Simulation summary

compound & symmetry & method & formation enthalpy [eV per atom] \\
\hline
hexagonal TiCrP & P$\bar{6}$2m & GGA-PBE & -0.97 \\